Simulation summary

According to r2SCAN on HSE06 geometries, P at the Al position (P_{Al}) in sapphire (Al2O3) (charge -1, spin 1/2, about C3 symmetry, nucleus: Al with 6 O at 1.85 to 1.99 Å, 4.62 Å from the atom with the most spin, mean of 3 alike) (remark: the isotropic part lacks core polarization) has an isotropic component of the aluminum-27 hyperfine interaction of 2.47 MHz and a ²⁷Al anisotropic hyperfine constant b (A∥ = a + 2b) of 0.38 MHz. At the DD-PBE0 on HSE06 geometries level, O at the N position (O_{N}) in wurtzite AlN (charge 0, spin 1/2, about Cs symmetry, nucleus: Al with 4 N at 1.87 to 1.91 Å, 3.11 Å from the atom with the most spin, mean of 2 alike) (remark: this charge is never the stable one; the isotropic part lacks core polarization) shows an isotropic component of the aluminum-27 hyperfine interaction of 30.0 MHz and a ²⁷Al anisotropic hyperfine constant b (A∥ = a + 2b) of 1.33 MHz. At the r2SCAN on HSE06 geometries level, the F-Al pair (F_{O}–Al_{Si}) in α-quartz SiO2 (charge -1, spin 1/2, about C1 symmetry, nucleus: Al with 3 O at 1.71 to 1.73 Å and 1 F at 1.76 Å, part of the defect, 2.97 Å from the atom with the most spin) (remark: this charge is never the stable one; the isotropic part lacks core polarization) shows an isotropic component of the aluminum-27 hyperfine interaction of 5.90 MHz and a ²⁷Al anisotropic hyperfine constant b (A∥ = a + 2b) of 2.31 MHz.